| compound | space group | system | theory | result |
|---|---|---|---|---|
| ScInCrO6 | Fmm2 | - | evGW0@PBEsol | computed energy gap 4.18 eV |
| SrCaNb<sub>2</sub>O<sub>6</sub> | I-42m | calcium-site bismuth, 1/4 substitution | r2SCAN+SOC | density of states within about 0.4 eV of the Fermi energy 0.293 states/eV per atom |
| LaGa<sub>3</sub>Al | I4mm | (100)-oriented surface, 4.5-Å-thick slab | DFT-HSE06 | computed energy gap 0.00 eV |
| YPtAu<sub>2</sub> | I-4m2 | neutral missing gold atom (site 2 of 2), relative to the pure elements, supercell of 36 atoms | DFT-PBEsol | formation energy 1.35 eV |